Computed values

Ir$_3$Rh$_3$Al$_2$ (space group Pmmm) was studied in hybrid DFT (HSE06), where its DOS near E$_F$ (about ±0.4 eV) equals 0.587 states/eV per atom.

Within MS1, Zr$_6$ON$_3$ (space group R3) is found to have a DOS near E$_F$ (about ±0.4 eV) of 0.404 states/eV per atom.

Neutral antisite copper on the gallium sublattice (Cu$_\text{Ga}$) in IrPdCuGa (space group F$\bar{4}$3m) (supercell of 32 atoms) was studied in hybrid DFT (HSE06), where its DOS near E$_F$ (about ±0.4 eV) equals 0.346 states/eV per atom.

Within DFT (r2SCAN), Ti$_2$MnFePt$_2$Ga$_2$ (space group P$\bar{4}$m2) is found to have a DOS near E$_F$ (about ±0.4 eV) of 0.701 states/eV per atom, a spin polarization P close to the Fermi level of -25.89 % and a largest local magnetic moment (spin contribution) of 3.750 μB.

A neutral Al vacancy (site 2 of 2) in Ti12NiAl3 (space group P4/mmm) (32-atom cell) was studied in hybrid DFT (HSE06), where its DOS near E$_F$ (about ±0.4 eV) equals 0.849 states/eV per atom.

antifluorite potassium hexabromoosmate was studied in DFT (PBEsol), where its DOS near E$_F$ (about ±0.4 eV) equals 0.452 states/eV per atom, its spin polarization P close to the Fermi level equals -67.41 % and its largest local magnetic moment (spin contribution) equals 1.393 μB.

Ca$_2$Zn$_3$Ga$_4$Sn (space group C222) was studied in hybrid DFT (HSE06), where its DOS near E$_F$ (about ±0.4 eV) equals 0.195 states/eV per atom.

Within hybrid DFT (HSE06), zirconium substituting for hafnium (Zr$_\text{Hf}$) in ScHf$_2$B$_6$ (space group P$\bar{3}$1m) (sublattice concentration 1/12) is found to have a DOS near E$_F$ (about ±0.4 eV) of 0.139 states/eV per atom.